Computed values

| Formula | Space group | System | Method | Remark | E$_{f}$ [eV] |
|---|---|---|---|---|---|
| Hf8C3N3S2 | P-3m1 | neutral C-on-S antisite, 48-atom cell, from the pure elements | DFT (r2SCAN) | doubtful | 1.92 |